formula, symmetry, method, average distance from Cu to its 14 nearest neighbors [Å]
orthorhombic Nb4V2Cu3Au, #38, r2SCAN meta-GGA, 2.870